MACE-MPA-0 (machine-learned potential) predicts that Pb2TiNbO6 [P4/mmm] has a formation enthalpy of -2.26 eV per atom.
r²SCAN+rVV10 predicts that cobalt aluminide (CoAl) [P-6m2] has a formation enthalpy of -0.27 eV per atom. As measured, CoAl (cubic, Pm-3m) has a formation enthalpy of -110.5 kJ/mol (298 K).
r2SCAN gives ordered Si0.5Ge0.5 [P6_3/mmc] a formation enthalpy of 0.47 eV per atom.
PBE+D3(BJ) predicts that GaNbSe4 [P2/m] has a formation enthalpy of -0.52 eV per atom.
LDA gives ordered InP0.25As0.75 [R3m] (remark: doubtful: it includes the strain energy of another functional's geometry) a formation enthalpy of -0.20 eV per atom.
PBE+D3 gives LiPSe2 [Cc] (remark: doubtful: it includes the strain energy of another functional's geometry) a formation enthalpy of -0.55 eV per atom.
PET-OMAD-S (machine-learned potential) gives GaAl6BP8 [P-42m] a formation enthalpy of -0.46 eV per atom.
rSCAN predicts that Pb3C2Ge [P3m1] (remark: doubtful: it includes the strain energy of another functional's geometry) has a formation enthalpy of 1.16 eV per atom.
r2SCAN gives HfTaCN [P4/mmm] (remark: doubtful: it includes the strain energy of another functional's geometry) a formation enthalpy of -1.31 eV per atom.
r2SCAN predicts that AgAu3S2 [C2/m] (remark: doubtful: it includes the strain energy of another functional's geometry) has a formation enthalpy of 0.05 eV per atom.
PBE gives GaAl2N2P [P2_1] a formation enthalpy of -0.76 eV per atom.
PBEsol predicts that PbCdSTe [Pmm2] has a formation enthalpy of -0.35 eV per atom.
RPBE gives Cs2PbS3 [Cmcm] (remark: doubtful: it includes the strain energy of another functional's geometry) a formation enthalpy of -0.62 eV per atom.
r2SCAN gives Hf2SnO6 [P-3m1] (remark: doubtful: it includes the strain energy of another functional's geometry) a formation enthalpy of -3.10 eV per atom.
PBE predicts that Sr4As2O [I4/mmm] has a formation enthalpy of -1.60 eV per atom.
SCAN gives SnSi3 [P3m1] (remark: doubtful: it includes the strain energy of another functional's geometry) a formation enthalpy of 0.17 eV per atom.
PET-MAD-S 1.6 (machine-learned potential) gives PbSiC2 [P3m1] a formation enthalpy of 0.84 eV per atom.
MACE-MPA-0 (machine-learned potential) gives ordered Ga2Se0.5Te2.5 [R-3m] (remark: doubtful: it includes the strain energy of another functional's geometry) a formation enthalpy of -0.23 eV per atom.
PET-OMat-S (machine-learned potential) gives Ag3Cu3Al2 [Pmm2] a formation enthalpy of -0.06 eV per atom.
PET-OMAD-S (machine-learned potential) predicts that Zr2Cd [I4/mmm] has a formation enthalpy of -0.15 eV per atom.
PBE+U gives Pb3CoNb2O9 [Cm] a formation enthalpy of -2.22 eV per atom.
PBEsol gives Hf2ZrCN2 [P3m1] (remark: doubtful: it includes the strain energy of another functional's geometry) a formation enthalpy of -1.82 eV per atom.
PBE+U predicts that RbV3Ge2O9 [P6_3/mmc] has a formation enthalpy of -2.37 eV per atom.
MACE-MPA-0 (machine-learned potential) predicts that SiNb2N3 [P-3m1] has a formation enthalpy of -0.71 eV per atom.
TPSS predicts that ordered Zr0.5Hf0.5C [Pmmn] (remark: doubtful: it includes the strain energy of another functional's geometry) has a formation enthalpy of -1.08 eV per atom.
PBE predicts that SnCdSSe [R3m] has a formation enthalpy of -0.45 eV per atom.
PBEsol gives Nb2CN [Fd-3m] a formation enthalpy of -0.96 eV per atom.
r²SCAN+rVV10 gives Sn3WO8 [P2] (remark: doubtful: it includes the strain energy of another functional's geometry) a formation enthalpy of -1.92 eV per atom.
PET-MAD-S 1.6 (machine-learned potential) gives ordered Ag2S0.5Te0.5 [R-3m] a formation enthalpy of -0.05 eV per atom.
PET-OMat-S (machine-learned potential) gives a sheet of CoCrS2Cl2 a formation enthalpy of -0.78 eV per atom.
PBEsol gives ordered Ni2Ge0.75Si0.25 [P-6m2] a formation enthalpy of -0.39 eV per atom.
AM05 gives Mo3Fe3Sn2 [Amm2] (remark: doubtful: it includes the strain energy of another functional's geometry) a formation enthalpy of 0.16 eV per atom.